Computed values

A freestanding 0.77-nm-thick (100)-oriented thin film of Ir (space group Fm-3m) (thickness 4 ML, temperature 300 K, current direction [001]) was studied in r²SCAN (remark: not checked against measurements), where its ballistic conductance per width G/W at -0.2 eV relative to the Fermi level equals 20.1 G₀/nm, its ballistic conductance per width G/W at -0.1 eV relative to the Fermi level equals 22.1 G₀/nm, its ballistic conductance per width G/W at +0.1 eV relative to the Fermi level equals 21.3 G₀/nm and its ballistic conductance per width G/W at +0.2 eV relative to the Fermi level equals 18.8 G₀/nm.